Within r2SCAN+D3(BJ)-ATM, the (100) surface of In3NP2 (Imm2) (7.9 Å film) is found to have a surface energy of 0.86 J m-2.

the (0001) Ca3InN3 surface (#176) (5.0 Å slab) was studied in PBEsol, where its surface energy equals 0.62 J m-2.

Within LDA, the (0 1 0) Cu2CdSiS3Se surface (#8) (7.7 Å slab) (remark: doubtful: it includes the strain energy of another functional's geometry) is found to have a surface energy of 0.81 J m-2.

the (0 1 0) ordered PbS0.4Se0.6 surface (#71) (12.1 Å slab) was studied in HSE06, where its surface energy equals 0.13 J m-2.

the (0001) MnFe4 surface (#166) (8.0 Å slab) was studied in PBEsol, where its surface energy equals 3.20 J m-2.

The (001) surface of Pd3Cu2 (P4/mmm) (9.0 Å film) was studied in EAM (force field), where its surface energy equals 1.75 J m-2.

the (1 1 0) In8Se surface (#139) (16.0 Å slab) was studied in PET-OMAD-S (machine-learned potential), where its surface energy equals 0.35 J m-2.

the (1 1 0) Mg2PdBi surface (#123) (4.6 Å slab) was studied in MS-PBEl (remark: doubtful: it includes the strain energy of another functional's geometry), where its surface energy equals 0.72 J m-2.

Within EAM (force field), the (1 1 0) Zr3Fe2Cu surface (#123) (4.4 Å slab) is found to have a surface energy of 2.28 J m-2.

Within WC, the (100) surface of ZrNb2N (P4/nmm) (9.8 Å film) (remark: doubtful: it includes the strain energy of another functional's geometry) is found to have a surface energy of 2.52 J m-2.

Within r2SCAN+SOC, the (1 1 0) HfAgCuIn surface (#216) (6.9 Å slab) (remark: doubtful: it includes the strain energy of another functional's geometry) is found to have a surface energy of 1.35 J m-2.

Within HSE06, the (0 0 1) WCo8 surface (#139) (3.5 Å slab) (remark: doubtful: it includes the strain energy of another functional's geometry) is found to have a surface energy of 2.11 J m-2.

the (0 1 0) AuCuNi3Sn2 surface (#8) (3.9 Å slab) was studied in HSE06 (remark: doubtful: it includes the strain energy of another functional's geometry), where its surface energy equals 1.10 J m-2.

The (10-10) surface of Ca2Mg3Ir (P63/mmc) (15.3 Å film) was studied in mBEEF (remark: doubtful: it includes the strain energy of another functional's geometry), where its surface energy equals 0.69 J m-2.

the (0 0 1) Ni2SeTe2 surface (#2) (5.0 Å slab) was studied in HSEsol (remark: doubtful: it includes the strain energy of another functional's geometry), where its surface energy equals 0.33 J m-2.

the (1 1 0) HfPdCu surface (#107) (11.9 Å slab) was studied in BLYP (remark: doubtful: it includes the strain energy of another functional's geometry), where its surface energy equals 1.30 J m-2.

the (1 0 0) zircon-type holmium orthovanadate surface (7.1 Å slab) was studied in rev-vdW-DF2+U (remark: doubtful: it includes the strain energy of another functional's geometry), where its surface energy equals -0.54 J m-2.

Within PBEsol, the (1 1 0) CoPtNi2 surface (#99) (3.7 Å slab) is found to have a surface energy of 2.50 J m-2.

Within revTPSS, the (0 1 0) Sr2PdO3 surface (#71) (8.0 Å slab) (remark: doubtful: it includes the strain energy of another functional's geometry) is found to have a surface energy of 1.15 J m-2.

the (1 0 0) TiPd5Cu2 surface (#139) (9.8 Å slab) was studied in HSE12 (remark: doubtful: it includes the strain energy of another functional's geometry), where its surface energy equals 1.63 J m-2.

the (1 1 1) Ni6Zn2C surface (#225) (16.6 Å slab) was studied in r2SCAN, where its surface energy equals 2.15 J m-2.

the (0001) Ir4Co surface (#166) (10.8 Å slab) was studied in PET-OMat-S (machine-learned potential), where its surface energy equals 2.27 J m-2.

Within AM05, the (1 0 0) strontium orthogermanate surface (#11) (10.8 Å slab) (remark: doubtful: it includes the strain energy of another functional's geometry) is found to have a surface energy of 0.67 J m-2.

the (0 1 0) Ca3Zn4 surface (#71) (6.6 Å slab) was studied in r2SCAN, where its surface energy equals 0.86 J m-2.